According to PBEsol on HSE06 geometries, the model's 8 N atoms bonded to two Si and one H in the amorphous Si3N4 in a stack of Si3N4 on the polar planes of Al0.25Ga0.75N (remark: atoms' shifts narrowly missed their lab check; one small model of the interface; includes this model's interface dipole) has an avg. initial-state N 1s CLS vs. mean BE in the Al0.25Ga0.75N interior of -0.43 eV, a minimum N 1s binding-energy shift in the initial-state approximation, referenced to the mean line inside the Al0.25Ga0.75N of -0.94 eV and a max. initial-state N 1s CLS (vs. Al0.25Ga0.75N-interior average) of 0.01 eV. According to PBEsol on HSE06 geometries, the model's 73 N atoms bonded to three Si in the amorphous Si3N4 in a stack of SiO2 on Si3N4 (remark: atoms' shifts narrowly missed their lab check; one small model of the interface) has an average initial-state binding-energy shift ΔE_B of the N 1s level from its mean in the interior of the amorphous Si3N4 of -0.02 eV, a minimum initial-state N 1s core-level shift relative to the mean line inside the amorphous Si3N4 of -1.00 eV and an upper end of the range of initial-state N 1s binding-energy shifts from the average line inside the a-Si3N4 of 0.64 eV. According to PBEsol on r2SCAN geometries, the model's 12 N atoms bonded to five Ti in the electrode in a stack of amorphous HfO2 capacitor with TiN(001) electrodes (remark: atoms' shifts narrowly missed their lab check; one small model of the interface; the stack has a lower, rebuilt form) has a mean ΔE_B(N 1s) (initial state, relative to the electrode-interior mean) of -0.33 eV, a minimum initial-state N 1s binding energy minus the mean value inside the electrode of -0.44 eV and a N 1s ΔBE (initial state, max) vs. the electrode-interior average of -0.18 eV. At the PBEsol on r2SCAN geometries level, the model's 60 N atoms bonded to six Ti in the electrode in a stack of TiN(111)/orthorhombic Hf0.5Zr0.5O2/TiN(111) stack with 5.6 additional O atoms per nm² (remark: atoms' shifts narrowly missed their lab check; one small model of the interface; the oxide has a head-to-head domain wall) shows a mean ΔE_B(N 1s) (initial state, relative to the electrode-interior mean) of 0.29 eV, a minimum initial-state N 1s binding energy minus the mean value inside the electrode of -0.03 eV and a N 1s ΔBE (initial state, max) vs. the electrode-interior average of 0.53 eV. According to PBEsol on HSE06 geometries, the model's 20 N atoms bonded to two Si and one H in the amorphous Si3N4 in a stack of Si3N4/Si(111) interface (remark: atoms' shifts narrowly missed their lab check; one small model of the interface) has an average initial-state binding-energy shift ΔE_B of the N 1s level from its mean in the interior of the amorphous Si3N4 of 0.04 eV, a minimum initial-state N 1s core-level shift relative to the mean line inside the amorphous Si3N4 of -0.42 eV and an upper end of the range of initial-state N 1s binding-energy shifts from the average line inside the a-Si3N4 of 0.47 eV. At the PBEsol on HSE06 geometries level, the model's 7 N atoms bonded to three Ga and one Al in the GaN in a stack of GaN(0001) with an overlayer of Al2SiO5 (remark: atoms' shifts narrowly missed their lab check; one small model of the interface) shows an avg. initial-state N 1s CLS vs. mean BE in the GaN interior of -0.47 eV, a minimum N 1s binding-energy shift in the initial-state approximation, referenced to the mean line inside the GaN of -0.76 eV and a max. initial-state N 1s CLS (vs. GaN-interior average) of -0.10 eV. At the PBEsol on HSE06 geometries level, the model's 18 N atoms bonded to four Ga in the Al0.25Ga0.75N in a stack of SiO2 on the polar planes of Al0.25Ga0.75N (remark: atoms' shifts narrowly missed their lab check; one small model of the interface) shows an avg. initial-state N 1s CLS vs. mean BE in the Al0.25Ga0.75N interior of 0.17 eV, a minimum N 1s binding-energy shift in the initial-state approximation, referenced to the mean line inside the Al0.25Ga0.75N of -0.13 eV and a max. initial-state N 1s CLS (vs. Al0.25Ga0.75N-interior average) of 0.42 eV. According to PBEsol on HSE06 geometries, the model's 7 N atoms bonded to three Ga and one Si in the GaN in a stack of SiO2 on the polar planes of GaN (remark: atoms' shifts narrowly missed their lab check; one small model of the interface) has an avg. initial-state N 1s CLS vs. mean BE in the GaN interior of -0.01 eV, a minimum N 1s binding-energy shift in the initial-state approximation, referenced to the mean line inside the GaN of -0.29 eV and a max. initial-state N 1s CLS (vs. GaN-interior average) of 0.38 eV. According to PBEsol on HSE06 geometries, the model's 76 N atoms bonded to three Ga and one Al in the Al0.25Ga0.75N in a stack of pseudomorphic Al0.25Ga0.75N/GaN(0001) (remark: atoms' shifts narrowly missed their lab check; one small model of the interface; the alloy is an ordered stand-in; includes this model's interface dipole) has an avg. initial-state N 1s CLS vs. mean BE in the GaN interior of -0.19 eV, a minimum N 1s binding-energy shift in the initial-state approximation, referenced to the mean line inside the GaN of -0.27 eV and a max. initial-state N 1s CLS (vs. GaN-interior average) of -0.13 eV. At the PBEsol on HSE06 geometries level, the model's 46 N atoms bonded to three Si in the amorphous Si2N2O in a stack of Si2N2O on Si(001) (remark: atoms' shifts narrowly missed their lab check; one small model of the interface) shows an average initial-state binding-energy shift ΔE_B of the N 1s level from its mean in the interior of the amorphous Si2N2O of 0.12 eV, a minimum initial-state N 1s core-level shift relative to the mean line inside the amorphous Si2N2O of -0.76 eV and an upper end of the range of initial-state N 1s binding-energy shifts from the average line inside the a-Si2N2O of 0.79 eV. According to PBEsol on r2SCAN geometries, the model's 38 N atoms bonded to six Ta in the electrode in a stack of amorphous HfO2 capacitor with TaN(001) electrodes (remark: atoms' shifts narrowly missed their lab check; one small model of the interface) has a mean ΔE_B(N 1s) (initial state, relative to the electrode-interior mean) of 0.12 eV, a minimum initial-state N 1s binding energy minus the mean value inside the electrode of -0.25 eV and a N 1s ΔBE (initial state, max) vs. the electrode-interior average of 0.35 eV.